We ran DFT (r2SCAN) on Y5CuIn4 [No. 123] and found that its atomic volume is 25.3 Å^3/atom.

When Nb2Rh2GaBi [No. 122] is calculated with DFT (r2SCAN), the atomic volume is 19.2 Å^3/atom.